Computed values

Crystal  Space group  Theory  Formation energy [eV/atom]
LiTi3In2  P2/m  DFT (r2SCAN)  -0.20